Computed values

crystal  space group  system  method  remark  result
trigonal BaSrAg2As2  P-3m1  T/K = 300  r2SCAN+rVV10  -  phonon thermal conductivity (κ_ph) 2.8 W m-1 K-1; κ_lat without phonon-isotope scattering 2.8 W m-1 K-1; polycrystalline lattice thermal conductivity (100 nm grain size) 2.1 W m-1 K-1; lattice thermal diffusivity 1.8 mm²/s; C_V/V 1.56 MJ/(m³ K); heat-capacity-weighted anharmonic linewidth-to-frequency ratio in percent 1.9
HfZrC2  P4/mmm  at 600 K  DFT-r2SCAN  metallic, and in good metals electrons carry most of the heat; by r2SCAN, their part is 44 W/(m K) at 300 K; the lattice part leaves out scattering by electrons, so may be too high  phonon thermal conductivity (κ_ph) 18 W m-1 K-1; κ_lat without phonon-isotope scattering 20 W m-1 K-1; polycrystalline lattice thermal conductivity (100 nm grain size) 13 W m-1 K-1; lattice thermal diffusivity 6.1 mm²/s; C_V/V 3.00 MJ/(m³ K); heat-capacity-weighted anharmonic linewidth-to-frequency ratio in percent 1.4
monoclinic digallium pentatelluride (Ga2Te5)  C2/m  T/K = 300  r2SCAN+rVV10  -  phonon thermal conductivity (κ_ph) 2.7 W m-1 K-1; κ_lat without phonon-isotope scattering 2.7 W m-1 K-1; polycrystalline lattice thermal conductivity (100 nm grain size) 1.9 W m-1 K-1; lattice thermal diffusivity 2.2 mm²/s; C_V/V 1.25 MJ/(m³ K); heat-capacity-weighted anharmonic linewidth-to-frequency ratio in percent 2.0
tetragonal zinc tantalate (ZnTa2O6)  P4_2/mnm  T/K = 300  DFT-r2SCAN  -  κ_L,a 4.6 W m-1 K-1; κ_ph ∥ b 4.6 W m-1 K-1; lattice part of the thermal conductivity along c 4.1 W m-1 K-1
triclinic MgNiW2O8  P1  T/K = 300  r2SCAN+U  -  phonon thermal conductivity (κ_ph) 5.2 W m-1 K-1; κ_lat without phonon-isotope scattering 5.2 W m-1 K-1; polycrystalline lattice thermal conductivity (100 nm grain size) 3.5 W m-1 K-1; lattice thermal diffusivity 1.9 mm²/s; C_V/V 2.66 MJ/(m³ K); heat-capacity-weighted anharmonic linewidth-to-frequency ratio in percent 1.8
Cu2MgSiSe4  I-42m  at 300 K  DFT-r2SCAN  -  κ_L,a 4.8 W m-1 K-1; κ_ph ∥ b 4.8 W m-1 K-1; lattice part of the thermal conductivity along c 4.0 W m-1 K-1
tetragonal AgCuHgSnS4  I-4  T/K = 300  DFT-r2SCAN  -  phonon thermal conductivity (κ_ph) 0.99 W m-1 K-1; κ_lat without phonon-isotope scattering 0.99 W m-1 K-1; polycrystalline lattice thermal conductivity (100 nm grain size) 0.72 W m-1 K-1; lattice thermal diffusivity 0.59 mm²/s; C_V/V 1.68 MJ/(m³ K); heat-capacity-weighted anharmonic linewidth-to-frequency ratio in percent 4.0
orthorhombic AgScTe2O8  Cmmm  T/K = 300  DFT-r2SCAN  -  κ_L,a 7.0 W m-1 K-1; κ_ph ∥ b 3.6 W m-1 K-1; lattice part of the thermal conductivity along c 8.0 W m-1 K-1